- Na2CdSiO4 (space group Pmn21): r2SCAN (remark: without LO-TO splitting) highest zone-center phonon 915 cm-1
- tetragonal AgCs$_2$GeBr$_4$Cl$_2$ (space group I4/mmm): r2SCAN logarithmic mean energy of the phonons that couple in r2SCAN 5.4 meV, London penetration depth without defects in r2SCAN 138 nm, coherence length without defects in r2SCAN 42 nm, spread of the superconducting gap over the Fermi surface in r2SCAN 29 %, product of λ and the phonons' mean square energy in r2SCAN 81 meV²
- orthorhombic CsClF (space group Pbam): r2SCAN+rVV10 calculated least direct gap 3.57 eV
- K4Po3 (space group R-3m): r2SCAN+rVV10 volume 45.7 Å³/atom
- tetragonal SnBaLi$_2$S$_4$ (space group I$\bar{4}$2m): r2SCAN electron effective mass 0.64 m_e
- hexagonal CdK$_6$O$_4$ (space group P6$_3$mc): r2SCAN magnetic moment 0.00 μB/atom
- monoclinic Sr$_3$As$_{11}$P$_3$ (space group P2$_1$): r2SCAN+rVV10 (remark: without LO-TO splitting) highest zone-center phonon 358 cm-1
- gurimite (barium orthovanadate): r2SCAN electron effective mass 2.62 m_e
- AcTh2BiSb2 (space group P-3m1), wavelength: 633, thickness: 10: r2SCAN least plasma energy over polarisations 3.90 eV, width of the clear window above the lowest plasmon 0.00 eV, reflectance at 633 nm 31 %, plasmonic quality −ε1/ε2 at 633 nm 0.00, lightness L* 65, redness a* -1
- cubic ScRa$_2$AsO$_6$ (space group Fm$\bar{3}$m): r2SCAN electronic permittivity 4.58, lowest optical vibration at Γ 113 cm⁻¹, highest vibration at Γ, with the longitudinal shift 659 cm⁻¹, mean frequency of the polar vibrations 203 cm⁻¹
- Rb4Ba5W7O28 (space group P2): r2SCAN density 5.55 g/cm³, energy above competing phases 37 meV/atom, cohesive energy 6.05 eV/atom
- rhombohedral Ti$_2$ZnCaO$_6$ (space group R3): r2SCAN magnetic moment 0.00 μB/atom
- rhombohedral Bi$_2$NiMnO$_6$ (bismuth nickel manganese oxide) (space group R3): r2SCAN+U magnetic moment 0.50 μB/atom [measured: Bi2NiMnO6 (monoclinic double perovskite, C2): saturation moment per atom = 0.41 μB (ceramic, 5 K, magnetic hysteresis loop)]
- orthorhombic TiAlKO$_4$ (space group Pnn2): r2SCAN calculated band gap 5.17 eV
- tetragonal PdSr$_2$Na$_2$ (space group I4/mmm): r2SCAN, from the optical spectrum plasma energy of the free electrons 3.65 eV
- hexagonal Ga$_2$La$_2$I (space group P6$_3$/mmc): r2SCAN+rVV10 volume 27.9 Å³/atom